At the PBE level, La2CrGa10 [I4/mmm] shows a heat of formation of -0.36 eV per atom.
According to r²SCAN, Ni3CdN [Pm-3m] has a heat of formation of -0.12 eV per atom.
At the MACE-MPA-0 (machine-learned potential) level, Hf4CoCu [C2/m] shows a heat of formation of -0.19 eV per atom.
According to PBEsol, Ru₇Rh₃ [No. 187] has a heat of formation of 0.00 eV per atom.
According to LDA, ordered LiTa₀.₅Nb₀.₅O₃ [No. 148] (remark: doubtful: it includes the strain energy of another functional's geometry) has a heat of formation of -2.98 eV per atom.
At the optB88-vdW level, Sn4Si4C5Ge3 [P3m1] (remark: doubtful: it includes the strain energy of another functional's geometry) shows a heat of formation of 0.36 eV per atom.
At the PET-OMat-S (machine-learned potential) level, Ir₄CoAl₃ [No. 156] shows a heat of formation of -0.41 eV per atom.
According to PBEsol, Mn₂AuSi [No. 123] has a heat of formation of -0.10 eV per atom.
According to SCAN, Pb₂TiSnO₆ [No. 123] (remark: doubtful: it includes the strain energy of another functional's geometry) has a heat of formation of -2.04 eV per atom.
According to LDA, HfZrTiN₃ [No. 187] (remark: doubtful: it includes the strain energy of another functional's geometry) has a heat of formation of -2.29 eV per atom.
At the LDA level, ordered TaReSe₀.₅Te₃.₅ [No. 156] (remark: doubtful: it includes the strain energy of another functional's geometry) shows a heat of formation of -0.03 eV per atom.
At the PET-MAD-S 1.6 (machine-learned potential) level, ordered PbS₀.₅Se₀.₅ [No. 31] (remark: doubtful: it includes the strain energy of another functional's geometry) shows a heat of formation of -0.69 eV per atom.
At the PBE level, Hf2Nb2MoC5 [R-3m] shows a heat of formation of -0.64 eV per atom.
According to PBE, In₅AlN₆ [No. 156] (remark: doubtful: it includes the strain energy of another functional's geometry) has a heat of formation of -0.07 eV per atom.
At the rVV10 level, GePb₃C₃Sn [No. 156] shows a heat of formation of 1.13 eV per atom.
At the vdW-DF-cx level, Cu₄BN₂Cl [No. 123] shows a heat of formation of 0.05 eV per atom.
According to LDA, Mg5S4Te [R-3m] has a heat of formation of -1.33 eV per atom.
According to PBE, ScInN2 [P-1] has a heat of formation of -0.75 eV per atom.
According to PBE+D3(BJ), Zr2S3Se [P3m1] has a heat of formation of -1.41 eV per atom.
According to PBEsol, Li₂FeCoO₄ [No. 166] (remark: doubtful: the cells may be in different spin or electronic states, so their differences needn't come from the stated change) has a heat of formation of -1.59 eV per atom.
At the revPBE level, InTiO₃ [No. 221] shows a heat of formation of -1.89 eV per atom.
According to SevenNet-0+D3(BJ) (machine-learned potential), ScCu₂AlO₄ [No. 12] has a heat of formation of -2.24 eV per atom.
At the MACE-MPA-0 (machine-learned potential) level, MgLa₂TiO₆ [No. 123] shows a heat of formation of -3.32 eV per atom.
At the PBEsol level, LuNiP [F-43m] shows a heat of formation of -0.99 eV per atom.
At the PBEsol level, GaAl₂AsSb₂ [No. 44] shows a heat of formation of -0.18 eV per atom.
At the PBEsol level, ordered ScGa₀.₅Al₀.₅S₃ [No. 146] shows a heat of formation of -1.41 eV per atom.
At the WC level, BaSrBi [Imm2] (remark: doubtful: it includes the strain energy of another functional's geometry) shows a heat of formation of -0.80 eV per atom.
At the PBE level, Ca₂Bi [No. 139] shows a heat of formation of -0.77 eV per atom.
According to PBEsol, Ti3InN4 [Pm-3m] has a heat of formation of -1.18 eV per atom.
According to PBE+SOC, SiPb [No. 119] (remark: doubtful: it includes the strain energy of another functional's geometry) has a heat of formation of 0.60 eV per atom.
According to MACE-MPA-0+D3(BJ) (machine-learned potential), In2Ga2NAs3 [Pm] has a heat of formation of -0.12 eV per atom.
At the r²SCAN level, In2TeS [Ima2] shows a heat of formation of -0.46 eV per atom.